At the r2SCAN level, an ordered alloy with Be on 1 of 16 Ru sites in Ru [P63/mmc] (neutral Ru15Be cell of symmetry P-6m2, in tension along [0001], other stresses relaxed) (remark: run without spin, though a magnetic state lies lower at the highest stress) shows a spacing of the Ru-Ru neighbours stretched most by the load at 0% strain in tension of 2.623 angstrom, a spacing of the Ru-Ru neighbours stretched most by the load at 1% strain in tension of 2.638 angstrom, a spacing of the Ru-Ru neighbours stretched most by the load at 2.5% strain in tension of 2.662 angstrom, a spacing of the Ru-Ru neighbours stretched most by the load at 5% strain in tension of 2.707 angstrom, a spacing of the Ru-Ru neighbours stretched most by the load at 7.5% strain in tension of 2.769 angstrom and a spacing of the Ru-Ru neighbours stretched most by the load at 10% strain in tension of 2.889 angstrom.